Computed values

Task: estimate the LDA result for ZnMg6S7 in No. 166.
Answer: theoretical largest energy gap near the Fermi level 1.553 eV and theoretical energy gap between occupied and unoccupied states 1.553 eV

Task: estimate the PET-MAD-S 1.6 (machine-learned potential) result for MgCd2SeTe2 in P3m1.
Answer: formation energy from the elements -0.8 eV per atom

Q: What does r2SCAN give for a (100)-oriented surface of MnP-type chromium phosphide (10.6-Å-thick slab) (remark: doubtful)?
A: The mean density of states in a window of roughly ±0.2 eV centred on E_F is 0.881 states/eV per atom.

Q: What does PBEsol give for the (001) surface of Ag in Fm-3m (6.1 Å film)?
A: The mean density of states in a window of roughly ±0.2 eV centred on E_F is 0.341 states/eV per atom.

Q: What does r2SCAN give for Cl substituting for C in Zr2CN in R-3m (1 in 8)?
A: The substitution energy E_sub is 1.2 eV.

Task: estimate the PBEsol result for gallium(III) selenide in No. 167.
Answer: formation energy from the elements -0.4 eV per atom
Measurements on Ga2Se3 (phase not stated) find a formation enthalpy of -405.85 kJ/mol (298 K).

Q: What does SevenNet-l3i5 (machine-learned potential) give for Al3CuNiCo in No. 38?
A: The lowest q = 0 optical phonon frequency ν_opt (minus sign if imaginary) is 20.21 cm^-1.

Task: estimate the PBEsol result for ordered Tl2CTe0.5Se0.25S0.25 in No. 160.
Answer: enthalpy of mixing ΔH_mix from the R3m end members Tl4C2TeSe and Tl4C2TeS 0.022 meV atom⁻¹

Q: What does r2SCAN give for the (10-10) surface of L11 PtCu in R-3m (4.7 Å film)?
A: The work function φ is 5.3 eV.

Task: estimate the PET-MAD-S 1.6+D3(BJ) (machine-learned potential) result for a (11-20)-oriented surface of ordered Hg0.5Cd0.5S0.5Te0.5 in No. 160 (8.7-Å-thick slab).
Answer: γ_surf 0.3 J/m2

Q: What does SCAN give for marcasite iron ditelluride in No. 58?
A: The mean density of states in a window of roughly ±0.4 eV centred on E_F is 0.122 states/eV per atom.

Task: estimate the PBE result for a sheet of BN in P-6m2 (2 layers) (remark: doubtful).
Answer: ionization energy 5.9 eV

Q: What does PBE give for Nb2TaN3 in No. 187?
A: The mean density of states in a window of roughly ±0.4 eV centred on E_F is 0.108 states/eV per atom.

Task: estimate the PET-OMat-S (machine-learned potential) result for a (10-10)-oriented surface of magnesium sulfide in No. 186 (3.5-Å-thick slab).
Answer: γ_surf 0.7 J/m2

Task: estimate the PBEsol result for ZrTiGe2Si2 in C2.
Answer: mean density of states in a window of roughly ±0.2 eV centred on E_F 0.349 states/eV per atom

Q: What does LDA give for the Cu_Zn defect (site 2 of 5) in Zn5MgS3Te3 in No. 6 (1/10 substitution) (remark: doubtful: it includes the strain energy of another functional's geometry)?
A: The substitution energy E_sub is 1.0 eV.